Calculated properties

formula  symmetry  method  result
MgV6O5F19  P1, #1  r²SCAN+U+rVV10  EFG V_zz (Mg) 0.55 ×10²¹ V/m²; asymmetry parameter of the electric field gradient at Mg 0.15; magnitude of the Mg quadrupole coupling constant 2.63 MHz; frequency of the uppermost Mg NQR line 0.787 MHz
HfNiCu  I4mm, #107  r2SCAN meta-GGA  EFG V_zz (Hf) 5.23 ×10²¹ V/m²; asymmetry parameter of the electric field gradient at Hf 0.00; magnitude of the Hf quadrupole coupling constant 426 MHz; frequency of the uppermost Hf NQR line 91.3 MHz; EFG V_zz (Ni) -2.69 ×10²¹ V/m²; asymmetry parameter of the electric field gradient at Ni 0.00